Calculated properties

1. YHgO6I (No. 149), at the lattice parameters of AcHgO6I: r2SCAN meta-GGA total (electronic + ionic) dielectric constant 62.7
2. Ca6ZrSe8 (Fm-3m): r2SCAN meta-GGA total (electronic + ionic) dielectric constant 12.4
3. ZnAlBTe4 (No. 82): r2SCAN meta-GGA total (electronic + ionic) dielectric constant 9.8
4. Ba2InBiO6 (barium indium bismuth oxide) (No. 148): r2SCAN meta-GGA (remark: doubtful) total (electronic + ionic) dielectric constant 21.4